Simulation summary

compound & symmetry & system & theory & remark & E$_{form}$ [eV per atom] \\
\hline
PdPt$_{2}$Si$_{2}$ & P4/mbm, No. 127 & - & mBEEF & - & -0.55 \\
trigonal Li$_{2}$ZrF$_{6}$ & - & - & r2SCAN meta-GGA & - & -3.69 \\
Cs4Na4Tl4Bi3Sb & R3m & - & DFT (PBEsol) & - & -0.28 \\
HfZrVS$_{6}$ & R3, No. 146 & isolated sheet, number of layers: 1 & r2SCAN+D3(BJ) & - & -1.48 \\
IrCoGe4 & P4/mmm & - & OFR2 & doubtful: it includes the strain energy of another functional's geometry & -0.16 \\
Zr$_{12}$ON$_{3}$ & P312, No. 149 & - & r2SCAN meta-GGA & - & -1.16 \\
LaZnNiGe$_{2}$ & I$\bar{4}$m2, No. 119 & - & r2SCAN+rVV10 & - & -0.66 \\
RhPt$_{5}$Pd$_{4}$ & P4/mmm, No. 123 & - & HSE06 hybrid DFT & doubtful: it includes the strain energy of another functional's geometry & -0.03 \\